Within r²SCAN molecular dynamics, the recoil ejection of Ti from the surface of O-substituted TiN(100) (11.2 O per nm² on N sites), initially bare (kick along the outward normal to the Ti atom, which has 5 Ti-O bonds to the surface and lies 0.88 Å below the highest atom, 0.71 nm² cell at 0 K, one trajectory after a recoil of 5.955 eV) is found to have an E_⊥(Ti) at t = 117.3 fs of 0.65 eV, an E_⊥(Ti) at t = 153.79 fs of 0.38 eV and an E_⊥(Ti) at t = 198.7 fs of 0.25 eV.